formula; space group; system; theory; remark; ionization energy [eV]
Ba2SrS3; P-3m1; (10-10)-oriented surface, 3.8 Å film; AM05; -; 2.93
Na3ScF6; P21/c; (001) surface, 12.2 Å film; HISS; -; 9.98
In6TeS2Se3; Cm; 2D sheet, 2 layers; SG4; doubtful; 5.38
BaAgSbSe3; P2_1/m; (001)-oriented surface, 9.0 Å film; HSE06; -; 5.82